Calculations on cubic ZrN (space group Fm-3m, no. 225) (stretched along [111], otherwise unconstrained) with r2SCAN meta-GGA yield a dilatation at 1% applied strain in tension of 0.4 %, a dilatation at 2.5% applied strain in tension of 1.1 %, a dilatation at 5% applied strain in tension of 2.2 %, a dilatation at 7.5% applied strain in tension of 3.4 %, a dilatation at 10% applied strain in tension of 4.8 % and a dilatation at 12.5% applied strain in tension of 6.2 %.

Calculations on ordered B-for-In substitution (1 per 8 In sites) in InP (space group F-43m, no. 216) (charge-neutral In7BP8 cell with F-43m symmetry, under [111] uniaxial tensile stress, remaining stresses zero) with r2SCAN meta-GGA yield a dilatation at 1% applied strain in tension of 0.6 %, a dilatation at 2.5% applied strain in tension of 1.4 %, a dilatation at 3.8% applied strain in tension of 2.1 %, a dilatation at 4.4% applied strain in tension of 2.5 % and a dilatation at 5% applied strain in tension of 2.9 %.

Calculations on cubic ZnSe (space group F-43m, no. 216) (stretched along [110], otherwise unconstrained) with r2SCAN meta-GGA yield a dilatation at 15% applied strain in tension of 4.3 %, a dilatation at 17.5% applied strain in tension of 4.5 %, a dilatation at 20% applied strain in tension of 4.6 %, a dilatation at 22.5% applied strain in tension of 4.5 %, a dilatation at 25% applied strain in tension of 4.3 % and a dilatation at 27.5% applied strain in tension of 4.0 %.

Calculations on orthorhombic Mo2C (space group Pbcn, no. 60) (ζ-Fe2N prototype, lattice axes ordered a < c < b, tensile loading along [100], transverse and shear stresses relaxed) with r2SCAN meta-GGA yield a dilatation at 13.8% applied strain in tension of 4.8 %, a dilatation at 15% applied strain in tension of 5.5 %, a dilatation at 15.3% applied strain in tension of 6.0 %, a dilatation at 15.6% applied strain in tension of 6.3 %, a dilatation at 16.2% applied strain in tension of 6.5 % and a dilatation at 17.5% applied strain in tension of 7.0 %.

With r2SCAN meta-GGA, we obtain for ordered Te-for-Ru substitution (1 per 16 Ru sites) in Ru (space group P6_3/mmc, no. 194) (charge-neutral Ru15Te cell with P-6m2 symmetry, under [0001] uniaxial tensile stress, remaining stresses zero) (remark: run without spin, though a magnetic state lies lower at the highest stress) a dilatation at 11.2% applied strain in tension of 6.8 %, a dilatation at 12.5% applied strain in tension of 7.5 % and a dilatation at 15% applied strain in tension of 8.9 %.

With r2SCAN meta-GGA, we obtain for cubic ScN (space group Fm-3m, no. 225) (under (111)[11-2] shear, all other stress components relaxed) (remark: past the first instability in r2SCAN) a change in volume when sheared to 52.5% strain of 28.6 %.

Calculations on trigonal Al3Ni2 (space group P-3m1, no. 164) (D5_13, shear on the (10-11) plane in the [-12-10] direction, remaining stresses relaxed to zero) with r2SCAN meta-GGA (remark: the indices depend on the axes' setting, which may be turned 180° about c from the usual one) yield a change in volume when sheared to 21% strain of 2.0 %, a change in volume when sheared to 24.5% strain of 2.8 %, a change in volume when sheared to 28% strain of 3.9 %, a change in volume when sheared to 29.8% strain of 4.5 % and a change in volume when sheared to 31.5% strain of 5.3 %.

With r2SCAN meta-GGA, we obtain for LiTaO3 (space group R3c) (LiNbO3-type structure, in biaxial tension in (0001), equal strains in the plane, free along its normal) (remark: the structure may change to another form before the highest stress; past the first instability in r2SCAN) a volumetric strain under a biaxial strain of 14.5% of 25.8 %, a volumetric strain under a biaxial strain of 15% of 26.5 %, a volumetric strain under a biaxial strain of 16% of 28.4 %, a volumetric strain under a biaxial strain of 18% of 31.2 %, a volumetric strain under a biaxial strain of 20% of 34.5 % and a volumetric strain under a biaxial strain of 22% of 38.3 %.

Calculations on Pd2Si (space group P-62m) (Fe2P-type structure, in tension along [10-10], other stresses relaxed) with r2SCAN meta-GGA (remark: past the first instability in r2SCAN) yield a dilatation at 5% applied strain in tension of 0.9 %, a dilatation at 7.5% applied strain in tension of 1.2 %, a dilatation at 10% applied strain in tension of 1.6 %, a dilatation at 12.5% applied strain in tension of 1.6 %, a dilatation at 15% applied strain in tension of 1.8 % and a dilatation at 17.5% applied strain in tension of 2.4 %.